Calculated properties

r2SCAN+rVV10 predicts that Pb2SeS (space group P4/mmm) (remark: doubtful: the cell and its end members may not have kept one structure) has a mixing energy relative to PbS and PbSe in the Fm-3m structure of 13.64 meV/atom.
LDA gives Pb4SeS3 (space group Pm-3m, no. 221) a mixing energy relative to PbS and PbSe in the Fm-3m structure of 10.06 meV/atom.